DFT results

DFT (r2SCAN) predicts that oxygen-vacancy–chlorine complex near the interface of an amorphous Al$_2$O$_3$ film on amorphous In$_3$GaZn$_2$O$_8$ (0.4 Å into the amorphous Al2O3 from interface 1) (remark: one site in one model; a lower structure may be missing; not checked against measurements) has a passivation reaction energy referenced to Cl$_2$ molecules, with the Fermi level at mid-gap of amorphous In$_3$GaZn$_2$O$_8$ (negative = exothermic) of -0.44 eV and a DFT reaction energy of HCl passivation with 1/2 H$_2$ by-product, E$_F$ at mid-gap in amorphous In$_3$GaZn$_2$O$_8$ (negative values exothermic) of 0.52 eV.
HISS gives a Si dangling bond (backed by three O) with added Cl near the interface of SiO2 on Si0.75Ge0.25(110) strained to Si (4.3 Å into the amorphous SiO2 from interface 2) (remark: one site in one model; the site was built around H, so may be tight; a lower structure may be missing; not checked against measurements) an energy change upon passivation, with atoms supplied by or released as Cl$_2$ molecules and the Fermi energy at the center of the Si$_{0.75}$Ge$_{0.25}$ bandgap (negative when exothermic) of -3.35 eV and a passivation reaction energy (negative if exothermic) from HCl, releasing 1/2 H2 (Fermi level at mid-gap of Si0.75Ge0.25) of -2.33 eV.
DFT (r2SCAN) predicts that a V_O–2Cl complex near the a-SiO$_2$/a-InGaZnO$_4$ interface in model 2 (1.2 Å into the amorphous InGaZnO4 from interface 1) (remark: one site in one model; the defect moves or rebonds away from this site; a nearby site is lower; a lower structure may be missing; includes a wider rearrangement of the stack; not checked against measurements) has a passivation reaction energy referenced to Cl$_2$ molecules, with the Fermi level at mid-gap of amorphous InGaZnO$_4$ (negative = exothermic) of -1.85 eV and an energy of the passivation reaction with 2 HCl that releases H$_2$ (negative = exothermic), E$_F$ at midgap of amorphous InGaZnO$_4$ of 0.08 eV.
hybrid DFT (HSE06) gives an O vacancy with added Cl near the interface of orthorhombic Hf0.5Zr0.5O2(100) on amorphous SiO2 (0.7 Å into the orthorhombic Hf0.5Zr0.5O2 from interface 1) (remark: one site in one model; not checked against measurements) a passivation reaction energy (negative if exothermic) exchanging atoms with Cl2 molecules (Fermi level at mid-gap of orthorhombic Hf0.5Zr0.5O2) of -0.19 eV and a passivation reaction energy (negative if exothermic) from HCl, releasing 1/2 H2 (Fermi level at mid-gap of orthorhombic Hf0.5Zr0.5O2) of 0.79 eV.
hybrid DFT (HSE06) predicts that an O vacancy with added 2 Cl near the interface of amorphous HfO2 on amorphous In2O3 (0.6 Å into the amorphous In2O3 from interface 1) (remark: one site in one model; a lower structure may be missing; not checked against measurements) has a passivation reaction energy referenced to Cl$_2$ molecules, with the Fermi level at mid-gap of amorphous In$_2$O$_3$ (negative = exothermic) of 1.05 eV and an energy of the passivation reaction with 2 HCl that releases H$_2$ (negative = exothermic), E$_F$ at midgap of amorphous In$_2$O$_3$ of 3.01 eV.
HISS predicts that oxygen-vacancy–chlorine complex near the interface of an amorphous Al$_2$O$_3$ film on amorphous InGaZnO$_4$ (0.2 Å into the amorphous InGaZnO4 from interface 1) (remark: one site in one model; a lower structure may be missing; not checked against measurements) has a passivation reaction energy referenced to Cl$_2$ molecules, with the Fermi level at mid-gap of amorphous InGaZnO$_4$ (negative = exothermic) of -0.27 eV and a DFT reaction energy of HCl passivation with 1/2 H$_2$ by-product, E$_F$ at mid-gap in amorphous InGaZnO$_4$ (negative values exothermic) of 0.75 eV.
hybrid DFT (HSE06) gives an O vacancy with added Cl near the interface of amorphous Al2O3 on bixbyite In2O3(001) (4.7 Å into the bixbyite In2O3 from interface 1) (remark: one site in one model; not checked against measurements) a passivation reaction energy with respect to Cl$_2$ molecules, with the Fermi level at midgap of bixbyite In$_2$O$_3$ (negative = exothermic) of -0.02 eV and a passivation reaction energy (negative if exothermic) from HCl, releasing 1/2 H2 (Fermi level at mid-gap of bixbyite In2O3) of 0.96 eV.
HISS gives a Si dangling bond (backed by two O and one Ge) with added Cl near the interface of SiO2 on Ge(001) (1.1 Å into the amorphous SiO2 from interface 2) (remark: one site in one model; the site was built around H, so may be tight; a lower structure may be missing; not checked against measurements) an energy of passivation with Cl$_2$ molecules as the source or sink of atoms (E$_F$ midway between the Ge VBM and CBM, negative if exothermic) of -2.33 eV and an energy change on passivation by HCl, giving off 1/2 H$_2$, with the Fermi level at the centre of the germanium band gap (negative if energy is released) of -1.31 eV.
hybrid DFT (HSE06) predicts that oxygen-vacancy–chlorine complex near the interface of an amorphous HfO$_2$ film on amorphous InGaZn$_4$O$_7$ (0.6 Å into the amorphous InGaZn4O7 from interface 1) (remark: one site in one model; a nearby site is lower; a lower state of another sort isn't counted; includes a wider rearrangement of the stack; a lower structure may be missing; not checked against measurements) has a passivation reaction energy referenced to Cl$_2$ molecules, with the Fermi level at mid-gap of amorphous InGaZn$_4$O$_7$ (negative = exothermic) of -0.33 eV and a DFT reaction energy of HCl passivation with 1/2 H$_2$ by-product, E$_F$ at mid-gap in amorphous InGaZn$_4$O$_7$ (negative values exothermic) of 0.65 eV.
hybrid DFT (HSE06) gives a regular Si-Si bond with added Cl near the SiO$_2$/Si(001) interface (model 2) (1.9 Å into the Si from interface 1) (remark: one site in one model; the passivant doesn't stay bonded at the defect; not checked against measurements) an energy of passivation with Cl$_2$ molecules as the source or sink of atoms (E$_F$ midway between the Si VBM and CBM, negative if exothermic) of -0.20 eV and an energy change on passivation by HCl, giving off 1/2 H$_2$, with the Fermi level at the centre of the silicon band gap (negative if energy is released) of 0.78 eV.
hybrid DFT (HSE06) predicts that a Ga dangling bond (backed by three N) with added Cl near the interface of Al2O3 on Al0.25Ga0.75N(0001) (0.8 Å into the Al0.25Ga0.75N from interface 1, the Ga face, (0001), of Al0.25Ga0.75N against Al2O3) (remark: one site in one model; the site was built around H, so may be tight; a lower structure may be missing; not checked against measurements) has an energy change upon passivation, with atoms supplied by or released as Cl$_2$ molecules and the Fermi energy at the center of the Al$_{0.25}$Ga$_{0.75}$N bandgap (negative when exothermic) of -0.47 eV and a passivation reaction energy (negative if exothermic) from HCl, releasing 1/2 H2 (Fermi level at mid-gap of Al0.25Ga0.75N) of 0.51 eV.
DFT (r2SCAN) gives a trivalent silicon defect (bonded to two Si and one O) capped with Cl near the (001) Si/HfO$_2$ interface (0.6 Å into the Si from interface 2, the lower (001) face of Si against HfO2) (remark: one site in one model; the site was built around H, so may be tight; a lower structure may be missing; not checked against measurements) an energy of passivation with Cl$_2$ molecules as the source or sink of atoms (E$_F$ midway between the Si VBM and CBM, negative if exothermic) of -2.92 eV and an energy change on passivation by HCl, giving off 1/2 H$_2$, with the Fermi level at the centre of the silicon band gap (negative if energy is released) of -1.96 eV.